CaB2C2 (I4/mcm), In substituting for Ca, 1 in 8 / r2SCAN / a 5.343 Å / unit-cell edge length c 7.435 Å / average nearest-neighbor distance at the 16-coordinate dopant site 2.780 Å / relative variation of the volume per atom 0.478 %
Ba5 Ca5 Sr2 (C2/m), K(Sr), substituted fraction x = 1/6 / r2SCAN / substitution energy E_sub 0.49 eV
CsSc3Cu2Te6 (C2/m), neutral Cu vacancy, 36-atom cell, from the pure elements / LDA (remark: doubtful: it includes the strain energy of another functional's geometry) / E_form 0.32 eV
Bi2 Ge2 S1 Te4 (R3m), Bi(Ge)[0] (next to 3 S), 36-atom supercell / r2SCAN+rVV10 / mean outward relaxation of the nearest neighbours around the defect 0.301 Å / maximum displacement of a host atom from its unrelaxed position 0.307 Å